r2SCAN meta-GGA run on W₂MnB₂ (tungsten manganese boride) [Immm] finished: shortest B–B bond length = 1.83 Å, minimum Mn–B interatomic distance = 2.13 Å, minimum W–B interatomic distance = 2.33 Å